formula & space group & functional & remark & energy of mixing from La2Hf2O7 and La2Ti2O7 in the Fd-3m structure [meV/atom] \\
\hline
La4HfTi3O14 & R-3m & DFT-PBE & doubtful: it includes the strain energy of another functional's geometry & 2.130 \\